Calculated properties

formula; space group; case; method; remark; result
GaAlCO; P3m1; +3.6% [0001] uniaxial strain; MACE-MPA-0 (machine-learned potential); doubtful: it relaxed to a cell whose proportions differ from the given one's by over 8%; "strain energy 1.843 meV/atom; σ (uniaxial, tension positive) 0.881 GPa"
ordered Mg0.375Cd0.625; P3m1; +1.5% [1-100] uniaxial strain; PBEsol; doubtful; strain energy 0.576 meV/atom
Ba3ZrTi2O9; Amm2; +1% biaxial strain in the (001) plane; rigid-ion Morse (force field); doubtful; "strain energy 2.844 meV/atom; mean in-plane stress σ∥ (positive = tensile) 3.320 GPa"
HgZn3S2Te2; P3m1; -1.5% biaxial strain in the (0001) plane; PBEsol; -; "strain energy 3.750 meV/atom; mean in-plane stress σ∥ (positive = tensile) -1.539 GPa"
ordered W3Ga0.5Al0.5; Pm-3; +2.4% [110] uniaxial strain; PET-MAD-S 1.6 (machine-learned potential); -; "strain energy 7.723 meV/atom; σ (uniaxial, tension positive) 6.714 GPa"
Zn2SeTe; P-4m2; +2% uniaxial strain along [110], other dimensions held; PET-MAD-S 1.6+D3(BJ) (machine-learned potential); -; "strain energy 2.264 meV/atom; σ (uniaxial, tension positive) 1.475 GPa"
θ-CuGa2; -; +1.5% [110] uniaxial strain; CHGNet 0.3.0 (machine-learned potential); -; "strain energy 0.319 meV/atom; σ (uniaxial, tension positive) 0.359 GPa"
Ca2OsH6; Fm-3m; biaxial ε∥ = +2%, (110) plane; r²SCAN; -; "strain energy 3.120 meV/atom; mean in-plane stress σ∥ (positive = tensile) 2.552 GPa"